Simulation summary

The reaction HfCl4 → HfCl3* + Cl* at a full inhibitor layer of CF3C2H4SH (bound by CF3C2H4SH → C3H4SF3* + ½ H2; 6.1 per nm²) on bare W(110) (1.48 nm² cell, gas at 10 Pa) was studied in transition-state theory on rev-vdW-DF2//r2SCAN+rVV10 (remark: not checked against measurements; a higher saddle may lie on the way; a product has no bond to the surface, and might desorb; an inhibitor lifts off the surface, over an unknown barrier; from a constrained structure, not a true saddle; includes a rearrangement of the surface; the inhibitors move aside, over an unknown barrier; the top may be a constrained point on the way into the layer; with estimated vibrations), where its log10 of the reverse rate constant in s⁻¹ (250 °C) equals -11.2.

The reaction O-H* + Hf(OtBu)4 → O-Hf(OtBu)3* + tBuOH (Hf(OtBu)4 = tetrakis(tert-butoxo)hafnium) at a full inhibitor layer of (dimethylamino)trimethylsilane (bound by SiMe3(NMe2) + H* → SiC3H9* + C2H7N; 2.5 per nm²) on a-HfO₂ with a surface OH coverage of 6.7 per nm² (1.19 nm² cell, gas at 10 Pa) was studied in transition-state theory on HSE06-D3(BJ)//r2SCAN+rVV10 (remark: not checked against measurements; a surface atom is drawn up, over an unknown barrier; an unconfirmed saddle; one patch of a glass that a learned potential made; the top may be a constrained point on the way into the layer; with estimated vibrations), where its log10 of the reverse rate constant in s⁻¹ (250 °C) equals 11.0 and its log10 of the reaction probability per collision (250 °C) equals -15.7.

Within transition-state theory on rev-vdW-DF2//r2SCAN+rVV10, the reaction [CHO2]* + Mo(CO)6 → [CHO2]Mo(CO)5* + CO at a full inhibitor layer of HCOOH (bound by HCOOH → CHO2* + ½ H2; 5.6 per nm²) on clean TiN(100) surface (1.78 nm² cell, gas at 10 Pa) (remark: not checked against measurements; from a constrained structure, not a true saddle; with estimated vibrations) is found to have a log10 of the reverse rate constant in s⁻¹ (250 °C) of 6.4 and a log10 of the reaction probability per collision (250 °C) of -22.1.

The reaction HfCp(NMe2)3 → C11H22HfN3* + H* (by C-H scission; HfCp(NMe2)3 = (cyclopentadienyl)tris(dimethylamido)hafnium) at a full inhibitor layer of butyl(dimethylamino)dimethylsilane (bound by SiMe2(nBu)(NMe2) → SiC8H20N* + ½ H2; 1.9 per nm²) on clean Ru(0001) surface (1.57 nm² cell, gas at 10 Pa) was studied in transition-state theory on r2SCAN+rVV10 (remark: not checked against measurements; a product has no bond to the surface, and might desorb; the inhibitors move aside, over an unknown barrier; with estimated vibrations), where its log10 of the reverse rate constant in s⁻¹ (250 °C) equals 6.9.

Within transition-state theory on rev-vdW-DF2//r2SCAN+rVV10, the reaction MoF6 → MoF6* (in which the surface's Si-Ge bond parts) on Si0.5Ge0.5(100), with OH on each dimer's Si and H on its Ge, on alternate sides of the row (1.22 nm² cell, gas at 10 Pa) (remark: this method missed its lab check on sticking probabilities; a spin crossing wasn't calculated; its electronic state is in doubt; one random arrangement of the alloy; other bonds change too; the path was followed in a higher electronic state; with estimated vibrations) is found to have a log10 of the reverse rate constant in s⁻¹ (250 °C) of 0.1.

The reaction MoCl5 → MoCl4* + Cl* at a full inhibitor layer of 3-hexyne (bound by hexyne → C6H9* + ½ H2; 3.2 per nm²) on clean c-TaN(100), distorted (1.54 nm² cell, gas at 10 Pa) was studied in transition-state theory on optB88-vdW//r2SCAN+rVV10 (remark: not checked against measurements; each molecule is taken to wait as the bound ion; from a constrained structure, not a true saddle; its electronic state is in doubt; the ideal slab's distortion is peculiar to this cell; the inhibitors move aside, over an unknown barrier; the top may be a constrained point on the way into the layer; with estimated vibrations), where its log10 of the reverse rate constant in s⁻¹ (400 °C) equals 11.7.

The reaction [C6H6N]* + MoCl5 → Cl* + [C6H6N]MoCl4* at a full inhibitor layer of aniline (bound by aniline → C6H6N* + ½ H2; 3.9 per nm²) on clean Cu(100) surface (1.01 nm² cell, gas at 10 Pa) was studied in transition-state theory on optB88-vdW//r2SCAN+rVV10 (remark: not checked against measurements; from a constrained structure, not a true saddle; the top may be a constrained point on the way into the layer; with estimated vibrations), where its log10 of the reverse rate constant in s⁻¹ (400 °C) equals -5.8 and its log10 of the reaction probability per collision (400 °C) equals -11.3.

The reaction Ta(NtBu)(NMe2)3 → Ta(NtBu)(NMe2)2* + NMe2* (Ta(NtBu)(NMe2)3 = (tert-butylimido)tris(dimethylamido)tantalum) at a full inhibitor layer of aniline (bound by aniline → C6H6N* + ½ H2; 2.6 per nm²), less one molecule per cell, on clean Mo(110) surface (1.54 nm² cell, gas at 10 Pa) was studied in transition-state theory on rev-vdW-DF2//r2SCAN+rVV10 (remark: not checked against measurements; from a constrained structure, not a true saddle; with estimated vibrations), where its log10 of the reverse rate constant in s⁻¹ (250 °C) equals 3.4.

The reaction O-H* + Ru(acac)2(CO)2 → O-Ru(acac)(CO)2* + Hacac (Ru(acac)2(CO)2 = bis(acetylacetonato)dicarbonylruthenium) at a full inhibitor layer of acetic acid (bound by AcOH + OH* → C2H3O2* + H2O; 0.7 per nm²) on amorphous SiO₂ with a methylated surface, used as a model of SiOCH, having 2.8 Si-CH₃ and 1.4 OH per square nanometer (1.45 nm² cell, gas at 10 Pa) was studied in transition-state theory on HSE06-D3(BJ)//r2SCAN+rVV10 (remark: not checked against measurements; from a constrained structure, not a true saddle; one patch of a glass that a learned potential made; the slab may have a lower form; the top may be a constrained point on the way into the layer; with estimated vibrations), where its log10 of the reverse rate constant in s⁻¹ (250 °C) equals 8.2 and its log10 of the reaction probability per collision (250 °C) equals -17.2.

The reaction Hf(OtBu)4 → Hf(OtBu)3* + OtBu* (Hf(OtBu)4 = tetrakis(tert-butoxo)hafnium) on a-Al₂O₃ with 7.2 F/nm² (2.22 nm² cell, gas at 10 Pa) was studied in transition-state theory on ωB97M-V//r2SCAN+rVV10 (remark: r2SCAN+rVV10 missed its lab check on sticking probabilities; a higher saddle may lie on the way; an unconfirmed saddle; one patch of a glass that a learned potential made; the slab has a lower form; with estimated vibrations), where its log10 of the reverse rate constant in s⁻¹ (250 °C) equals -0.7 and its log10 of the reaction probability per collision (250 °C) equals 0.0.

The reaction Co(C5H5)* + H2 → CoH* + CpH on Cu2O(100) with 5.6 bridging OH per nm² (a model of copper's native oxide), carrying the product of O-H* + CoCp2 → O-Co(C5H5)* + CpH (1.43 nm² cell, gas at 10 Pa) was studied in transition-state theory on optB88-vdW//r2SCAN+rVV10 (remark: not checked against measurements; a spin crossing wasn't calculated; the precursor's own reaction is doubtful), where its log10 of the reverse rate constant in s⁻¹ (250 °C) equals 8.6 and its log10 of the reaction probability per collision (250 °C) equals -14.8.

The reaction Ru(C5H5)(CO)2* + H2 → RuH(C5H5)(CO)2* + H* (with that H on an atom that held the fragment) on β-Si3N4(0001) with 6.0 OH and 6.0 NH per nm², carrying the product of O-H* + RuCpEt(CO)2 → O-Ru(C5H5)(CO)2* + C2H6 (1.50 nm² cell, gas at 10 Pa) was studied in transition-state theory on rev-vdW-DF2//r2SCAN+rVV10 (remark: not checked against measurements; a product has no bond to the surface, and might desorb; other bonds change too; the slab has a lower form), where its log10 of the reverse rate constant in s⁻¹ (250 °C) equals -3.8.